LAK on r2SCAN geometries run on a-InGaZnO4 obtained at a quenching rate of 270 K ps⁻¹, O atom (bonded to 1 In, 1 Ga and 1 Zn; 3.10 Å from the defect) at an O vacancy (charge 0; the missing O was bonded to 1 In, 1 Ga and 2 Zn; nearest metals Zn at 1.8 Å, Ga at 1.9 Å, In at 2.0 Å, Zn at 2.5 Å and Zn at 3.7 Å) (remark: such values missed their lab check; a learned potential made the glass; the sign means little, as η is near 1) finished: oxygen-17 quadrupolar coupling C_Q = -3.87 MHz